Within DFT (r2SCAN), Ag2ZnGeS2Te2 (space group Fmm2) is found to have a volume of 25.8 Å³/atom.
Within PET-MAD-S 1.6 (machine-learned potential), In6PAs5 (space group C222) is found to have a volume of 27.9 Å³/atom.
intermetallic Au6Ag (space group P4/mmm) was studied in DFT (LDA), where its volume equals 18.0 Å³/atom.
ordered In0.5Ga0.5As0.5P0.5 (space group P-4m2) (uniaxially strained by -0.75% along [001]) was studied in DFT (r2SCAN), where its volume equals 24.1 Å³/atom.
cesium lead manganese bromide (Cs2PbMnBr6) (space group P-3m1) was studied in hybrid DFT (HSE06) (remark: doubtful: two programs disagree under PBEsol), where its volume equals 39.6 Å³/atom.
Within vdW-DF3-opt2, ordered Ta0.5Nb0.5V2 (space group F-43m) is found to have a volume of 14.8 Å³/atom.
ordered Zr0.5Hf0.5S1.5Te0.5 (space group P3m1) (biaxially strained by -1% in the (0001) plane) was studied in r2SCAN+rVV10, where its volume equals 24.6 Å³/atom.
Within hybrid DFT (HSE06), Ca2La4In2SO (space group I4/mmm) is found to have a volume of 28.5 Å³/atom.